First-principles data

BaSrH2Br4 (space group P1), P1 order with 67% unlike pairs by DFT-LDA => mh* (harmonic average over directions) 3.594 m0
B5AlN4As2 (space group R3) by GFN1-xTB (tight binding) => mh* (harmonic average over directions) 0.650 m0, G_VRH 111.6 GPa, VRH Young's modulus 274.7 GPa, elastic constant C11 461.3 GPa, elastic constant C12 112.2 GPa
C6H4N2Se (space group P21/c), at p = 6 GPa by rev-vdW-DF2 => mh* (harmonic average over directions) 3.196 m0
BeNa2GeP2 (space group P3m1) by DFT-LDA => mh* (harmonic average over directions) 0.638 m0, G_VRH 26.10 GPa, VRH Young's modulus 66.82 GPa, elastic constant C11 147.7 GPa, elastic constant C12 35.10 GPa
Ga2AlAs2P (space group P3m1) by WC => mh* (harmonic average over directions) 0.172 m0
wurtzite boron phosphide, strained +2.25% in shear between [1-100] and [11-20] by DFT-LDA => mh* (harmonic average over directions) 0.372 m0, strain-induced change in total energy 3.234 meV per atom, shear component of the stress tensor 4.060 GPa
C6H10N4O (space group P-1) by vdW-DF3-opt2 (remark: doubtful) => mh* (harmonic average over directions) 5.020 m0
HgCd2SnS4 (space group I-42m) by DFT-LDA => mh* (harmonic average over directions) 0.983 m0